| compound | symmetry | system | theory | remark | result |
|---|---|---|---|---|---|
| TiCuAl6 | P4/mmm | W substituting for Ti, 1 in 4 | AM05 | doubtful: it includes the strain energy of another functional's geometry | substitutional energy 1.4 eV |
| scandium indium gallium oxide ScIn2GaO6 | Cm | neutral V_O (next to 3 In and 2 Sc), 30-atom cell | HSE06 | - | calculated largest gap near E_F 2.312 eV; calculated energy separation between the highest filled and lowest empty states 2.312 eV |
| Au-Ag compound Au5Ag2 | C2/c | - | BLYP | doubtful: it includes the strain energy of another functional's geometry | heat of formation 0.0 eV per atom |
| zirconium tin carbide Zr5Sn3C | P63/mcm | neutral Sn_Zr (8-fold site), 36-atom cell | PBEsol | doubtful: the average over energy may be far from the value at the Fermi level itself, and can even change the other way | average DOS within approximately ±0.4 eV of the Fermi level 0.499 states/eV per atom |
| strontium copper gallium nitride SrCuGaN | P4/nmm | - | r²SCAN | doubtful | average DOS within approximately ±0.2 eV of the Fermi level 0.260 states/eV per atom |
| lanthanum nickel germanide La3Ni2Ge2 | Immm | (100) face, 10.6 Å film | r²SCAN | - | work function Φ 3.1 eV |
| Ba2Mg6Ge3 | P31m | Sn substituting for Ge, 1 in 9 | r²SCAN | - | average DOS within approximately ±0.4 eV of the Fermi level 0.354 states/eV per atom |
| Ag2TeS2Se | Cmc21 | - | PBEsol | - | calculated direct band gap 1.077 eV |